zinc-blende CdS (space group F-43m), uniaxially strained by +1% along [110] / HSE / calculated band gap: 1.87 eV [lab value: unstrained CdS (zincblende, F-43m): band gap = 2.4 eV (300 K, direct)]
C2H3AgClN (space group P21/m) / HSE06+D3(BJ) / average volume per atom: 13.7 Å^3/atom